{"formula": "Sn2P2Se6", "sg": "P21/c", "xc": "HSE", "calculated minimum direct band gap [eV]": 1.87, "lab value": "band gap = 1.73 eV (single crystal)"}
{"formula": "radium tungsten oxide (Ra2WO5)", "sg": "Pnma", "xc": "r²SCAN", "calculated minimum direct band gap [eV]": 3.28}